DFT results

MACE-MPA-0 (machine-learned potential) run on MgZnSc4Se8 (F-43m), +1% biaxial strain in the (001) plane finished: total energy per atom referenced to zero strain = 1.003 meV/atom, ⟨σ∥⟩ (tension positive) = 0.645 GPa
SCAN+rVV10 run on Y4CGa2 (I4/mmm) finished: computed Eg = 0.00 eV
BEEF-vdW run on rhombohedral Ga3AlBP5 (R3m) finished: cell volume per atom = 19.2 A^3/atom
HSE06+D3 run on hexagonal gallium(II) sulfide, -0.75% [11-20] uniaxial strain finished: average electron effective mass = 0.50 m_e
SevenNet-0+D3(BJ) (machine-learned potential) run on monoclinic NaSnPO5 (C2/c) (remark: without LO-TO splitting) finished: maximum zone-center phonon frequency (no LO-TO splitting) = 1009 1/cm
mBEEF run on TaGe (F-43m) finished: cell volume per atom = 23.8 A^3/atom
sX-LDA run on monoclinic CuAgSc2S3Te (Cm) finished: computed minimum direct band gap = 1.918 eV
r2SCAN run on Ga4N3P (R3m), at 4 GPa finished: a-axis lattice constant = 3.309 Å, c-axis length = 33.02 Å, ρ_calc = 5.598 g/cm3, avg. NN distance rNN = 1.981 Å, d_min(N–first shell) = 1.933 Å, largest N–ligand distance in the first coordination shell = 2.001 Å
r2SCAN run on rhombohedral ZnGa4As4S (R3m) finished: computed minimum direct band gap = 1.020 eV
SCAN+rVV10 run on CsNa2AsSe4 (I-42m) finished: cell volume per atom = 31.3 A^3/atom
PBEsol run on triclinic La3NdTe4Cl4 (P-1) finished: cell volume per atom = 27.1 A^3/atom
MACE-MPA-0 (machine-learned potential) run on rhombohedral Sc3Ti5N8 (R-3m), +1% [1-100] uniaxial strain finished: total energy per atom referenced to zero strain = 1.254 meV/atom, uniaxial stress σ (positive in tension) = 3.897 GPa
PBEsol run on monoclinic LuScTl2Se4 (P2/m) finished: computed Eg = 0.50 eV
vdW-DF-cx run on tetragonal Mg2AgAlTe4 (I-42m), (100) plane strained biaxially by -0.5% finished: mh* (harmonic average over directions) = 0.421 m_e
SevenNet-l3i5+D3(BJ) (machine-learned potential) run on orthorhombic H5AsCl2 (Imm2) finished: lowest Γ-point phonon frequency excluding acoustic modes (imaginary reported as negative) = 59.57 1/cm
vdW-DF2 run on orthorhombic MnPd5Ni6 (Pmm2) finished: magnetization M = 0.71 Bohr magnetons per atom
PBEsol run on orthorhombic LaRu2Si (Cmcm), 8 GPa finished: DOS within ~0.2 eV of EF = 0.627 states/eV per atom
WC run on orthorhombic Fe3Pd3Pt2 (Pmmm) finished: DOS within ~0.2 eV of EF = 0.737 states/eV per atom, spin polarization P close to the Fermi level = -49.50 %, maximum local spin moment = 3.293 Bohr magnetons
HSE06 run on monoclinic CaMg5Se6 (C2/m), under biaxial strain of +1.6% in the (100) plane, other dimensions fixed finished: average electron effective mass = 0.34 m_e
MACE-MPA-0 (machine-learned potential) run on tetragonal La3AuN3 (P4/mmm) finished: cell volume per atom = 18.6 A^3/atom
r2SCAN+rVV10 run on cubic Mg6GeO8 (Fm-3m), (001) plane strained biaxially by -1.6% finished: computed Eg = 5.24 eV
r2SCAN+D3(BJ) run on monoclinic C2MgN2Se2 (P2_1/c), 3 GPa finished: average electron effective mass = 1.11 m_e
rMS-RPBEl run on Sn3SiC2 (P1), at 5 GPa finished: DOS within ~0.2 eV of EF = 0.126 states/eV per atom
AM05 run on hexagonal Hf6NiGa2 (P-62m) finished: ΔEf = -0.42 eV per atom